DFT-r2SCAN predicts that PbCu₂FeSe₄ (I-42m) has a magnetic moment of 0.0 μB/atom.
DFT-HSE06 predicts that Ca2Sn3O8 (C2/m) has a magnetic moment of 0.0 μB/atom.
DFT-r2SCAN gives InNb₂O₆ (C2/m) a magnetic moment of 0.0 μB/atom.
r²SCAN+rVV10 predicts that Th₂N₂S (P-3m1) has a magnetic moment of 0.0 μB/atom.
r²SCAN+rVV10 gives NaGeTaO₅ (C2/c) a magnetic moment of 0.0 μB/atom.
DFT-r2SCAN gives Zr₃Nb₂Si₃ (P6₃/mcm) a magnetic moment of 0.0 μB/atom.
DFT-r2SCAN gives Co₂₁Al₂B₆ (Fm-3m) a magnetic moment of 0.9 μB/atom.
DFT-r2SCAN gives Ag₂CdZn₃Ga₂S₈ (P1) a magnetic moment of 0.0 μB/atom.